First-principles data

According to GGA-PBEsol, Sb at the Si position (Sb_Si) in B20 nickel monosilicide (No. 198) (1 in 16) has an electronic density of states near the Fermi level (within about 0.4 eV) of 0.394 states/eV per atom.
At the GGA-PBEsol level, the (110) face of tetragonal Pb2SSe (No. 99) (15.3 Å film) shows a γ_surf of 0.27 J/m².
According to LDA, orthorhombic W2Se3Te (No. 31) (remark: doubtful: it includes the strain energy of another functional's geometry) has a formation enthalpy of -0.46 eV/atom.
At the PET-OMat-S+D3(BJ) (machine-learned potential) level, trigonal SbAlSe3 (No. 156) shows a formation enthalpy of -0.47 eV/atom.
At the PET-MAD-S 1.6 (machine-learned potential) level, the (11-20) face of CuPt-ordered Ga2PAs (No. 160) (7.8 Å film) shows a γ_surf of 0.74 J/m².
According to GGA-PBEsol, the (110) face of tetragonal cadmium (No. 139) (13.6 Å film) has a work function φ of 4.01 eV. As measured, Cd (P63/mmc) has a work function of 4.1 eV (average value).
According to GGA-PBEsol, the (11-20) surface of GaAl2PAs2 (P3m1) (7.9 Å film) has a nearest-neighbor distance averaged over all atoms of 2.388 Å, a vertical distance between the film's topmost and bottommost nuclei of 6.574 Å and a minimum nearest-neighbour distance of 2.325 Å.
At the GGA-PBE level, the (10-10) face of hcp iridium (No. 194) (14.3 Å film) shows a work function φ of 5.45 eV. Experiment gives Ir (Fm-3m) a work function of 5.67 eV (one particular crystal face).